a-SiO2 with a surface OH coverage of 4.1 per nm², reaction [C6H5O3P]H* + Ru(EtCp)2 → [C6H5O3P]Ru(EtCp)* + EtCpH (Ru(EtCp)2 = bis(ethylcyclopentadienyl)ruthenium) at a full inhibitor layer of phenylphosphonic acid (bound by PhPO3H2 + OH* → PC6H6O3* + H2O; 3.4 per nm²), less one molecule per cell,, 1.45 nm² cell, gas at 10 Pa
functional: transition-state theory on rev-vdW-DF2//r²SCAN+rVV10
remark: not checked against measurements; an unconfirmed saddle; one patch of a glass that a learned potential made; the separated products may be too high; the slab has a lower form; with estimated vibrations
base-10 logarithm of the per-site net rate in s⁻¹ at 150 °C, assuming no competing reactions: -25.7
base-10 logarithm of the per-site net rate in s⁻¹ at 250 °C, assuming no competing reactions: -21.5
base-10 logarithm of the per-site net rate in s⁻¹ at 350 °C, assuming no competing reactions: -18.5

bare W(110), reaction Hf(MeCp)2Me2 → C14H19Hf* + H* (by C-H scission; Hf(MeCp)2Me2 = dimethylbis(methylcyclopentadienyl)hafnium) at a full inhibitor layer of bis(dimethylamino)dimethylsilane (bound by SiMe2(NMe2)2 → SiC4H12N* + C2H6N*; 1.3 per nm²), 1.48 nm² cell, gas at 10 Pa
functional: transition-state theory on optB88-vdW//r²SCAN+rVV10
remark: not checked against measurements; assumes that the H is carried off; the inhibitors move aside, over an unknown barrier; with estimated vibrations
base-10 logarithm of the per-site net rate in s⁻¹ at 150 °C, assuming no competing reactions: -9.6
base-10 logarithm of the per-site net rate in s⁻¹ at 250 °C, assuming no competing reactions: -8.4
base-10 logarithm of the per-site net rate in s⁻¹ at 350 °C, assuming no competing reactions: -7.5

a-HfO2 with a surface OH coverage of 6.7 per nm², reaction O-H* + Hf(NO3)4 → O-Hf(NO3)3* + HNO3 at a full inhibitor layer of bis(dimethylamino)dimethylsilane (bound by SiMe2(NMe2)2 + H* → SiC4H12N* + C2H7N; 1.7 per nm²), 1.19 nm² cell, gas at 10 Pa
functional: transition-state theory on optB88-vdW//r²SCAN+rVV10
remark: not checked against measurements; an unconfirmed saddle; one patch of a glass that a learned potential made; with estimated vibrations
base-10 logarithm of the per-site net rate in s⁻¹ at 150 °C, assuming no competing reactions: 4.1
base-10 logarithm of the per-site net rate in s⁻¹ at 250 °C, assuming no competing reactions: 4.0
base-10 logarithm of the per-site net rate in s⁻¹ at 350 °C, assuming no competing reactions: 3.8

clean TiN(100) surface, reaction Ru(chd)(CO)3 → C9H7O3Ru* + H* (by C-H scission, on the surface's metal atoms; Ru(chd)(CO)3 = tricarbonyl(1,3-cyclohexadiene)ruthenium) at a full inhibitor layer of aniline (bound by aniline → C6H6N* + ½ H2; 4.5 per nm²), 1.78 nm² cell, gas at 10 Pa
functional: transition-state theory on rev-vdW-DF2//r²SCAN+rVV10
remark: not checked against measurements; from a constrained structure, not a true saddle; the final products' energy is unknown; with estimated vibrations
base-10 logarithm of the per-site net rate in s⁻¹ at 150 °C, assuming no competing reactions: -55.9
base-10 logarithm of the per-site net rate in s⁻¹ at 250 °C, assuming no competing reactions: -45.6
base-10 logarithm of the per-site net rate in s⁻¹ at 350 °C, assuming no competing reactions: -38.5